AlBN2 (space group #8), +0.5% (001) biaxial strain
functional: rev-vdW-DF2
largest Al–ligand distance in the first coordination shell: 1.924 angstrom
perpendicular strain ε⊥ along the (001) normal: -0.146 %

HAlO2 (space group Pmn21), +3% biaxial strain in the (001) plane
functional: GGA-PBEsol
largest Al–ligand distance in the first coordination shell: 2.016 angstrom
perpendicular strain ε⊥ along the (001) normal: -1.181 %